Simulation summary

Q: What does r2SCAN+rVV10 give for the band of the Si-O stretch of O bonded to Si and Sn (mixed with the Sn-O stretch of O bonded to Si and Sn; one mode per cell) at the reacting site after the step O-SiMe3* + Sn(NMe2)4 → O-Sn(NMe2)3* + SiMe3(NMe2) (earlier: SiMe3(NMe2) binds at O-H and loses NMe2 as HNMe2) on α-cristobalite SiO2(101) with 4.9 single silanols per nm² (1.6 nm² cell) (remark: the product may have lower forms)?
A: The ⟨d⟩ of the stretching bonds is 1.599 Å, the longitudinal Cartesian force constant between the bonded atoms is 29.0 eV/Å² and the contrib. of named motion to band is 65 %.